Computed values

Y2Pd3CuSn4 (space group P-4m2) / DFT-r2SCAN / bandgap calculated with spin–orbit coupling (SOC): 0.00 eV
orthorhombic Rb1 Se5 U2 (space group No. 71) / r2SCAN+rVV10 / bandgap calculated with spin–orbit coupling (SOC): 0.00 eV
B19 AuCd (space group No. 51) / DFT-r2SCAN / bandgap calculated with spin–orbit coupling (SOC): 0.00 eV
orthorhombic Hf1 Pd3 Sc2 (space group No. 65) / DFT-r2SCAN / bandgap calculated with spin–orbit coupling (SOC): 0.00 eV
tetragonal Hf2 Mg2 Ti1 (space group No. 139) / DFT-r2SCAN / bandgap calculated with spin–orbit coupling (SOC): 0.00 eV
cubic Cu1 Se1 Te1 (space group No. 198) / DFT-r2SCAN / bandgap calculated with spin–orbit coupling (SOC): 0.00 eV [lab value: Cu1 Se1 Te1 (phase not stated): band gap 0 eV (a metal, no gap)]
HfNb2B6 (space group P6/mmm) / DFT-r2SCAN / bandgap calculated with spin–orbit coupling (SOC): 0.00 eV
rhombohedral O13 Pb4 Sb3 Zr1 (space group No. 160) / DFT-r2SCAN / bandgap calculated with spin–orbit coupling (SOC): 0.00 eV